Calculated properties

* NaCl-type tin(II) sulfide: HSEsol crystal density 5.33 g/cm³ [experiment: SnS (herzenbergite, Pnma): density = 5.22 g/cm³]
* CsNa2TaSe4 (No. 121): r2SCAN+rVV10 crystal density 4.33 g/cm³, formation energy with respect to competing phases 26 meV atom⁻¹, cohesion energy 3.99 eV atom⁻¹
* CsMnTe2 (No. 119): r2SCAN+rVV10 crystal density 5.00 g/cm³, formation energy with respect to competing phases 153 meV atom⁻¹, cohesion energy 3.07 eV atom⁻¹, density of states at the Fermi energy 0.40 per eV per atom
* Na4Ni3Sb2O10 (C2/m): r2SCAN+U crystal density 5.13 g/cm³, formation energy with respect to competing phases 18 meV atom⁻¹
* SrS2 (strontium disulfide) (No. 140): r²SCAN crystal density 3.49 g/cm³, formation energy with respect to competing phases 22 meV atom⁻¹, cohesion energy 4.19 eV atom⁻¹
* Nb2Co3Ga (P63/mmc), no spin: r²SCAN crystal density 9.21 g/cm³, cohesion energy 5.12 eV atom⁻¹, density of states at the Fermi energy 1.19 per eV per atom
* 2H-molybdenum(IV) sulfide (No. 194): r2SCAN+rVV10 crystal density 4.90 g/cm³, cohesion energy 5.04 eV atom⁻¹ [experiment: density = 5060 kg/m³ (hexagonal, 298 K), cohesive energy = 1488.1 kJ/mol (molybdenite-2H, 298 K, enthalpy of atomisation from thermochemical data)]
* ReMnB (Pnma): GGA-PBE crystal density 13.55 g/cm³, formation energy with respect to competing phases 47 meV atom⁻¹, cohesion energy 6.28 eV atom⁻¹, density of states at the Fermi energy 0.59 per eV per atom